Computed values

Task: estimate the r2SCAN+rVV10 result for perovskite KTaO3 ((001) film at +1% biaxial strain, space group Amm2, pseudocubic axes a ≤ b) (remark: not checked against measurements; the cell is polar, so this may be a frozen ferroelectric's response; the soft mode is very sensitive to the pseudopotentials).
Answer: ionic polarization calculated from formal charges 11.3 μC/cm2

Q: What does r2SCAN+rVV10 give for rutile-type TiO$_{2}$ with 2 substitutional Ga on the Ti sublattice and 1 vacancy on the O sublattice per 12-formula-unit cell (lowest arrangement found, stress-free, space group Pmm2, the ideal rutile cell's axes a ≤ b) (remark: not checked against measurements; the cell is polar, so this may be a frozen ferroelectric's response; undoped rutile TiO2 comes out much too soft; includes local shifts around the defects)?
A: The ionic polarization calculated from formal charges is 2.5 μC/cm2.

Task: estimate the PBEsol result for (Al + Ta)-doped rutile TiO$_{2}$ (8-f.u. cell, Ti sites substituted with 1 Al and 1 Ta) (coherent (110) epitaxy on RuO$_{2}$, most stable of the configurations tested, Cm, axes in the ideal rutile setting with a ≤ b) (remark: not checked against measurements; for one orientation of the dopants; the cell is polar, so this may be a frozen ferroelectric's response; undoped rutile TiO2 comes out much too soft; includes local shifts around the defects).
Answer: ionic polarization calculated from formal charges 15.9 μC/cm2

Q: What does LDA give for (Zn + Sb)-doped rutile TiO$_{2}$ (8-f.u. cell, Ti sites substituted with 1 Zn and 2 Sb) (most stable configuration found, fully relaxed cell, orthorhombic Imm2, parent rutile axes with a ≤ b) (remark: not checked against measurements; the cell is polar, so this may be a frozen ferroelectric's response; undoped rutile TiO2 comes out much too soft; includes local shifts around the defects)?
A: The ionic polarization calculated from formal charges is 4.7 μC/cm2.

Q: What does r2SCAN+rVV10 give for rutile TiO2 with 3 Sn for Ti in 8 formula units (one quasi-random cell, stress-free, space group Imm2, the ideal rutile cell's axes a ≤ b) (remark: not checked against measurements; functionals give different space groups; the cell is polar, so this may be a frozen ferroelectric's response; undoped rutile TiO2 comes out much too soft; includes local shifts around the defects)?
A: The ionic polarization calculated from formal charges is 9.2 μC/cm2.

Q: What does PBEsol give for SrTiO$_{3}$ (perovskite, 4 f.u.) with 1 Sc-for-Ti and 1 Ta-for-Ti substitutions (minimum-energy configuration among those sampled, fully optimized, P1 symmetry, a ≤ b ≤ c in pseudocubic notation) (remark: not checked against measurements; functionals disagree on how polar it is; the cell is polar, so this may be a frozen ferroelectric's response; omits the quantum motion that keeps real SrTiO3 non-polar; includes local shifts around the defects)?
A: The ionic polarization calculated from formal charges is 10.1 μC/cm2.

Q: What does r2SCAN+rVV10 give for SrTiO$_{3}$ perovskite ((001) film clamped to the lattice of SrNbO3, space group Ima2, pseudocubic axes a ≤ b) (remark: not checked against measurements; the cell is polar, so this may be a frozen ferroelectric's response; omits the quantum motion that keeps real SrTiO3 non-polar)?
A: The ionic polarization calculated from formal charges is 30.6 μC/cm2.

Q: What does LDA give for perovskite SrTiO$_{3}$ with 2 Sc substituting for Ti and 1 O vacancy per 4 formula units (stress-free monoclinic Cm phase, most stable ordering found, pseudocubic frame with a ≤ b ≤ c) (remark: not checked against measurements; the cell is polar, so this may be a frozen ferroelectric's response; omits the quantum motion that keeps real SrTiO3 non-polar; includes local shifts around the defects)?
A: The ionic polarization calculated from formal charges is 16.0 μC/cm2.

Task: estimate the LDA result for anatase TiO2 with 1 Sr for Ti and 2 Ta for Ti in 8 formula units (lowest arrangement found, stress-free, space group P1, the ideal anatase cell's axes a ≤ b) (remark: not checked against measurements; the cell is polar, so this may be a frozen ferroelectric's response; includes local shifts around the defects).
Answer: ionic polarization calculated from formal charges 11.1 μC/cm2

Task: estimate the r2SCAN+rVV10 result for a superlattice of alternating rutile TiO$_{2}$ and SnO$_{2}$ layers in the (100) orientation (bilayer period of 5 + 1 cation planes, zero-stress P2/m phase, directions indexed as in ideal rutile) (remark: not checked against measurements; the rutile cell can't hold a distortion that may lower it; functionals disagree on whether it's polar; undoped rutile TiO2 comes out much too soft).
Answer: ionic polarization calculated from formal charges 0.0 μC/cm2

Q: What does r2SCAN+rVV10 give for the 8-formula-unit anatase TiO$_{2}$ supercell with 1 S substituted for O (stress-free, space group P1, the ideal anatase cell's axes a ≤ b) (remark: not checked against measurements; functionals give different space groups; the cell is polar, so this may be a frozen ferroelectric's response; includes local shifts around the defects)?
A: The ionic polarization calculated from formal charges is 13.9 μC/cm2.

Task: estimate the r2SCAN+rVV10 result for rutile TiO2 with 1 N for O and 1 F for O in 16 formula units (lowest arrangement found, stress-free, space group Fmm2, the ideal rutile cell's axes a ≤ b) (remark: not checked against measurements; functionals disagree on how polar it is; the cell is polar, so this may be a frozen ferroelectric's response; undoped rutile TiO2 comes out much too soft; includes local shifts around the defects).
Answer: ionic polarization calculated from formal charges 2.4 μC/cm2